Calculated properties

optB88-vdW//rev-vdW-DF2 predicts that the reaction Si(CH3)(N(C(CH3)(NCH3))(CH3))* → Me-amd* + SiCH3* on Ru(0001) (Me-amd: N,N'-dimethylacetamidinate) (remark: not checked against measurements) has a ΔE of reaction with adsorbates at infinite separation of -0.22 eV.
r2SCAN+rVV10//rev-vdW-DF2 predicts that the reaction C6H6* → cyclo[CCHCHCHCHCH]* + H* on Al-terminated Al3Ti(110) (remark: not checked against measurements) has a ΔE of reaction with adsorbates at infinite separation of 0.44 eV.
optB88-vdW//r2SCAN+rVV10 predicts that the reaction Zr(NMe2)4 → Zr(NMe2)3* + NMe2* (Zr(NMe2)4 = tetrakis(dimethylamido)zirconium) at a full inhibitor layer of acetylacetone (enol) (bound by Hacac → C5H7O2* + ½ H2; 2.7 per nm²) on bare W(110) (1.48 nm² cell) (remark: not checked against measurements; the inhibitors move aside, over an unknown barrier) has a final-state energy with products adsorbed, relative to reactants at infinite separation of 1.23 eV.
rev-vdW-DF2//r2SCAN+rVV10 predicts that the reaction C4H10O3P* + H2O → BuPO3H2 + OH* at a full inhibitor layer of butylphosphonic acid (bound by BuPO3H2 + OH* → PC4H10O3* + H2O; 3.4 per nm²) on a-SiO2 with a surface OH coverage of 4.1 per nm² (1.45 nm² periodic slab model) (remark: r2SCAN+rVV10 missed its lab check on layers' densities and losses; one patch of a glass that a learned potential made; the slab has a lower form) has a final-state energy with products adsorbed, relative to reactants at infinite separation of -0.46 eV, a reaction energy to the fully separated products, referenced to the separated reactants of 0.52 eV and a gaseous product desorption energy of 0.98 eV.
RPBE//rev-vdW-DF2 gives the formation of Mo((CH3)3CN)* and (CH3)3CN* from Mo((CH3)3CN)2* on the Mo(111) slab (remark: this method puts whole depositions too far uphill) a ΔE of reaction with adsorbates at infinite separation of 0.74 eV.
rev-vdW-DF2 predicts that the surface reaction NiF* ⟶ Ni* + F* on the Ni/Si-terminated NiSi(111) slab (remark: this method puts whole depositions too far uphill; a bond is so stretched that an adsorbate may be little more than its pieces) has a ΔE of reaction with adsorbates at infinite separation of -1.00 eV.
optB88-vdW//r2SCAN+rVV10 predicts that the reaction O-[C4H12NSi]* + MoO2Cl2 → O-MoOCl2(O[C4H12NSi])* at a full inhibitor layer of bis(dimethylamino)dimethylsilane (bound by SiMe2(NMe2)2 + H* → SiC4H12N* + C2H7N; 2.3 per nm²) on m-ZrO2(-111) hydroxylated with 4.5 bridging OH nm⁻² (1.33 nm² periodic slab model) (remark: not checked against measurements; the reference layer relaxed to a lower form) has a final-state energy with products adsorbed, relative to reactants at infinite separation of 0.18 eV.
r2SCAN+rVV10//rev-vdW-DF2 predicts that the elementary step *HCl → *Cl + *H on Cu(111) (remark: not checked against measurements) has a ΔE of reaction with adsorbates at infinite separation of -1.51 eV.